TiPdCuAl in F-43m, cubic / r2SCAN / absorption cross section per unit volume of a small sphere in water from 400 to 700 nm 15 μm²/μm³ / absorption cross section per unit volume of a small sphere in water from 700 to 1350 nm 5.6 μm²/μm³
Tl3LaPu2Te6 in C2/m, monoclinic / r2SCAN+rVV10 / electron effective mass for density of states calculations 6.8 m₀ / conduction-band effective DOS at 300 K 4.4e+20 cm⁻³ / gap to the next-higher conduction band in the same spin channel 0.00 eV / hole mass 0.70 m₀ / hole DOS effective mass 0.70 m₀ / effective density of states in the valence band at 300 K 1.5e+19 cm⁻³